[PBEsol+SOC] Rh3As2 [P-3m1]: DOS within ~0.2 eV of EF = 1.051 states/eV per atom
[DFT (PBEsol)] Be5 Hf1 [P6/mmm]: ΔEf = -0.23 eV atom⁻¹